First-principles data

HSE06 ΔSCF on r2SCAN+rVV10 geometries predicts that a surface Hf atom (bonded to 6 O; 1.7 Å below the adsorbate-free surface's top heavy atom) beside the adsorbed product of the step O-H* + O-Hf(NEtMe)3* → (O)2Hf(NEtMe)2* + HNEtMe (earlier: Hf(NEtMe)4 binds at O-H and loses NEtMe as HNEtMe) on a-HfO2 with OH coverage of 6.7 nm⁻² (coverage 0.84 per nm²) (remark: its lab check passed, but had no case like this; one small patch, and a learned potential made the glass; the product may have lower forms; less sure for a transition metal in a compound) has a Hf 4f7/2 core-level shift with respect to the substrate line of -0.03 eV.